First-principles data

Compound	Space group	Case	Functional	Mean electron mass [m_e]
ordered SnS1.75Se0.25	Pm, #6	uniaxial [100] strain of +1.5%	PBE+D3(BJ)	0.37
Sr2BiTaO6	Amm2	-	r2SCAN meta-GGA	0.91